Calculated properties

Co₂Cu₂GaSb in P6̄m2
functional: GGA-PBEsol
density of states within about 0.2 eV of the Fermi energy: 0.747 states/eV per atom

YAl2BP4 in Imm2
functional: r²SCAN
density of states within about 0.2 eV of the Fermi energy: 0.283 states/eV per atom

La₃Cd₄ in Immm
functional: r²SCAN
remark: doubtful
density of states within about 0.2 eV of the Fermi energy: 0.920 states/eV per atom

MnVB₆ in Cm
functional: r²SCAN
density of states within about 0.2 eV of the Fermi energy: 0.235 states/eV per atom
spin polarisation near the Fermi level: 28.30 %
maximum atom-resolved spin moment: 1.463 μ_B

HfPt₂ in I4/mmm
functional: LDA
density of states within about 0.2 eV of the Fermi energy: 0.571 states/eV per atom
average band velocity magnitude at EF: 4.247 10⁵ m/s

Ti₃SiC in Pm3̄m
functional: r²SCAN
density of states within about 0.2 eV of the Fermi energy: 0.925 states/eV per atom

InAgTeSe in P2/m
functional: GGA-PBEsol
density of states within about 0.2 eV of the Fermi energy: 0.236 states/eV per atom

YCuPb in P6₃/mmc
functional: HSE12s+SOC
density of states within about 0.2 eV of the Fermi energy: 0.225 states/eV per atom

ScZr₂Cu₃Al₃ in Amm2
functional: r²SCAN
density of states within about 0.2 eV of the Fermi energy: 0.511 states/eV per atom

Ag₂CuIn in P3m1
functional: SCAN
remark: doubtful
density of states within about 0.2 eV of the Fermi energy: 0.259 states/eV per atom

Pd, -1.5% (111) biaxial strain
functional: AM05
density of states within about 0.2 eV of the Fermi energy: 2.134 states/eV per atom
average band velocity magnitude at EF: 3.082 10⁵ m/s
elastic strain energy: 6.486 meV per atom
avg. in-plane stress (+ = tension): -5.197 GPa

MnOs₆Ga in P6̄m2, same cell size and shape as MnNi₆Ga
functional: r2SCAN+SOC
density of states within about 0.2 eV of the Fermi energy: 0.734 states/eV per atom

Nb2MoCu in P4/mmm
functional: LAK
density of states within about 0.2 eV of the Fermi energy: 0.805 states/eV per atom
average band velocity magnitude at EF: 3.578 10⁵ m/s

Cs₂TlInCl₆ in P4/mmm
functional: LAK
density of states within about 0.2 eV of the Fermi energy: 0.133 states/eV per atom

EuCoZn₃ in Pm3̄m, at p = 15 GPa
functional: PBEsol+U+SOC
density of states within about 0.2 eV of the Fermi energy: 0.492 states/eV per atom
maximum atom-resolved spin moment: 6.698 μ_B
maximum magnitude of the site-projected orbital moment: 0.044 μ_B

TaTiCoIn in P4mm
functional: r²SCAN
density of states within about 0.2 eV of the Fermi energy: 0.627 states/eV per atom
average band velocity magnitude at EF: 3.069 10⁵ m/s
spin polarisation near the Fermi level: 20.45 %
maximum atom-resolved spin moment: 1.178 μ_B

Sc₄AgGa₂In in R3̄m
functional: SOGGA
density of states within about 0.2 eV of the Fermi energy: 0.831 states/eV per atom

Co₂IrNi₂Al₅ in Amm2
functional: MS1
density of states within about 0.2 eV of the Fermi energy: 0.468 states/eV per atom

In₆Ga₂N in Fm3̄m, same cell size and shape as Sc₆Ga₂N
functional: HSE06
remark: doubtful
density of states within about 0.2 eV of the Fermi energy: 0.230 states/eV per atom

TaNi3 in Pmmn
functional: LDA
density of states within about 0.2 eV of the Fermi energy: 0.595 states/eV per atom

Ca2N2Br in C2/c, +1% biaxial strain in the (010) plane
functional: GGA-PBEsol
remark: doubtful: the average over energy may be far from the value at the Fermi level itself, and can even change the other way
density of states within about 0.2 eV of the Fermi energy: 0.406 states/eV per atom

Hf₃Zr₂N₄ in C2/m, +1.2% (001) biaxial strain
functional: GGA-PBEsol
density of states within about 0.2 eV of the Fermi energy: 0.402 states/eV per atom
elastic strain energy: 4.887 meV per atom
avg. in-plane stress (+ = tension): 5.033 GPa

1T-NbS2 in P-3m1
functional: LDA
density of states within about 0.2 eV of the Fermi energy: 0.611 states/eV per atom
average band velocity magnitude at EF: 4.417 10⁵ m/s

CrSi in P2₁/c, uniaxial ε_[100] = -3%, ε⊥ = 0
functional: rSCAN
density of states within about 0.2 eV of the Fermi energy: 0.562 states/eV per atom